Computed values

Compound & Space group & Case & Functional & Remark & Result \\
\hline
4H-silicon carbide & P6$_3$mc & rhodium in an interstitial position, spin magnetic moments of 1 and 0 μB in charge states 0 and -1, respectively & HSE06 & the carrier changes its orbital on the way; such barriers missed their lab check, and real ones can be far lower & hole capture barrier from Marcus theory (initial charge state -1) 0.36 eV \\
zincblende gallium(III) arsenide & F$\bar{4}$3m & rhenium substitutional on gallium, spin magnetic moments of 1 and 0 μB in charge states +1 and 0, respectively & DD-r²SCAN & such barriers missed their lab check, and real ones can be far lower & hole capture barrier from Marcus theory (initial charge state 0) 0.20 eV \\
monoclinic HfO2 & P21/c & Rh on Hf's site, net spin 3 μB at charge +2 and 2 μB at charge +1 & r2SCAN & the same atoms are lower as another defect; the spin is unsure; one charge would lose its carrier to a band; the host also self-traps holes; from an extrapolated curve; such barriers missed their lab check, and real ones can be far lower & hole capture barrier from Marcus theory (initial charge state +1) 0.19 eV \\
β-silicon nitride & - & silicon-site vacancy, spin magnetic moments of 0 and 1 μB in charge states -2 and -3, respectively & HSE06 & a lower electronic state was found; other motions may carry the capture; one vibration describes it poorly; such barriers missed their lab check, and real ones can be far lower & hole capture barrier from Marcus theory (initial charge state -3) 0.01 eV \\
hexagonal gallium(III) nitride & - & gallium-site vacancy, net magnetization 0 μB (q = +1), 1 μB (q = 0), metastable geometry for q = 0 & r2SCAN & the spin is unsure; may be a broken-symmetry spin state; such barriers missed their lab check, and real ones can be far lower & electron capture barrier from Marcus theory (initial charge state +1) 2.31 eV; classical hole-capture energy barrier from the crossing of the configuration-coordinate curves, initial charge 0 0.02 eV; hole capture barrier from Marcus theory (initial charge state 0) 0.02 eV \\
c-silicon & - & arsenic–vacancy pair (E center), spin magnetic moments of 1 and 0 μB in charge states 0 and -1, respectively & r2SCAN & the spin is unsure; a lower electronic state was found; other motions may carry the capture; the carrier moves to other atoms on the way, and a lower barrier may exist; such barriers missed their lab check, and real ones can be far lower & hole capture barrier from Marcus theory (initial charge state -1) 0.13 eV \\
zincblende SiGe & - & tungsten in an interstitial position, ordered compound, not a random alloy, M$_{tot}$(q = +1) = 1 μB, M$_{tot}$(q = 0) = 0 μB & HISS & other motions may carry the capture; such barriers missed their lab check, and real ones can be far lower & electron capture barrier from Marcus theory (initial charge state +1) 1.32 eV \\
α-quartz silicon dioxide & - & complex formed by an arsenic substitutional on silicon and an oxygen-site vacancy, net magnetization 0 μB (q = +1), 1 μB (q = 0), metastable geometry for q = +1 & r2SCAN & such barriers missed their lab check, and real ones can be far lower & electron capture barrier from Marcus theory (initial charge state +1) 0.23 eV; classical hole-capture energy barrier from the crossing of the configuration-coordinate curves, initial charge 0 0.89 eV; hole capture barrier from Marcus theory (initial charge state 0) 0.42 eV \\
beta-gallium(III) oxide & C2/m & interstitial gallium, spin magnetic moments of 0 and 1 μB in charge states +3 and +2, respectively & r2SCAN & one charge is never the lowest (negative U); the host also self-traps holes; from an extrapolated curve; such barriers missed their lab check, and real ones can be far lower & hole capture barrier from Marcus theory (initial charge state +2) 0.38 eV \\
α-aluminum oxide & R$\bar{3}$c & phosphorus substitutional on oxygen, net magnetization 0 μB (q = +3), 1 μB (q = +2), metastable geometry for q = +3 & DD-r²SCAN & it has rearranged away from the named sites; one charge is never the lowest (negative U); such barriers missed their lab check, and real ones can be far lower & electron capture barrier from Marcus theory (initial charge state +3) 0.92 eV; classical hole-capture energy barrier from the crossing of the configuration-coordinate curves, initial charge +2 0.61 eV; hole capture barrier from Marcus theory (initial charge state +2) 0.21 eV \\
baddeleyite (zirconium dioxide) & - & calcium substitutional on zirconium, spin magnetic moments of 1 and 0 μB in charge states -1 and -2, respectively & HSE06 & one charge is never the lowest (negative U); the carrier changes its orbital on the way; from an extrapolated curve; such barriers missed their lab check, and real ones can be far lower & electron capture barrier from Marcus theory (initial charge state -1) 1.97 eV \\
diamond (carbon) & - & vacancy, spin magnetic moments of 3 and 2 μB in charge states -1 and -2, respectively & HISS & such barriers missed their lab check, and real ones can be far lower & electron capture barrier from Marcus theory (initial charge state -1) 0.81 eV \\
zincblende indium(III) phosphide & F$\bar{4}$3m & phosphorus-site vacancy, spin magnetic moments of 0 and 1 μB in charge states +3 and +2, respectively & HSE06 & one charge is never the lowest (negative U); such barriers missed their lab check, and real ones can be far lower & electron capture barrier from Marcus theory (initial charge state +3) 0.08 eV; classical hole-capture energy barrier from the crossing of the configuration-coordinate curves, initial charge +2 0.00 eV; hole capture barrier from Marcus theory (initial charge state +2) 0.00 eV \\